DFT results

Compound, Symmetry, System, Functional, Remark, Result
AgCuAl2Te4, "I-42m, tetragonal", -, r²SCAN+rVV10, -, electron effective mass 0.15 mₑ
Hf2SnS3Se3, R3, -, r²SCAN+rVV10, -, electron effective mass 0.55 mₑ
TiAg3, "P63/mmc, hexagonal", -, HSE03, -, calculated band-gap energy 0.0 eV
BaW2O6, "C2/m, monoclinic", -, HISS+SOC, -, frequency of the lowest Γ-point optical mode (negative values denote imaginary frequencies) 85.24 cm⁻¹
CsK3Au2Bi2, "Pm, monoclinic", -, PBEsol, -, average volume per atom 36 Å3/atom
Y2RuSi2, "P4/mbm, tetragonal", -, HSE06, -, "near-Fermi-level density of states (DOS, window half-width ≈ 0.2 eV) 0.329 states/eV per atom"
InSBr, P3m1, -, rev-vdW-DF2, -, average volume per atom 26 Å3/atom
Lu3ScN2O3, "Cm, monoclinic", -, LDA, doubtful: it includes the strain energy of another functional's geometry, alloy formation enthalpy from the C2/m parent compounds Lu4N2O3 and Sc4N2O3 4.901 meV/atom
Ni5AsTe2, I4/mmm, -, HISS, -, calculated band-gap energy 0.0 eV
Ga7P5As2, R3m, -, GFN1-xTB (tight binding), -, average volume per atom 23 Å3/atom
ZrTiRh, "P4/nmm, tetragonal", -, r²SCAN, -, D_calc 7.763 g/cm^3; average nearest-neighbour interatomic distance 2.738 Å; lattice constant a 3.152 Å; lattice constant c 10.42 Å; average Rh-site bond length (13 nearest neighbors) 2.918 Å
β-TeO3, -, uniaxial [0001] strain of +0.8%, TASK, -, calculated minimum direct band gap 2.331 eV
SrYCuS3, Cmcm, -, PBEsol, -, average volume per atom 21 Å3/atom
Ga2Se2Te, "R-3m, rhombohedral", +1% (0001) biaxial strain, r²SCAN+rVV10, -, frequency of the lowest Γ-point optical mode (negative values denote imaginary frequencies) -55.12 cm⁻¹
ZrTi2ZnIn2, I4/mmm, -, PBEsol, -, "near-Fermi-level density of states (DOS, window half-width ≈ 0.4 eV) 0.871 states/eV per atom; G_VRH 53.99 GPa; polycrystalline Young's modulus (Hill) 139.3 GPa; highest Gamma-point phonon wavenumber of the calculated cell 255.3 cm⁻¹; alloy formation enthalpy from the P4/mmm parent compounds Zr3ZnIn2 and Ti3ZnIn2 8.754 meV/atom; ν_VRH 0.290"
V2RuNiSn2, "I-42d, tetragonal", -, r²SCAN, -, average volume per atom 17 Å3/atom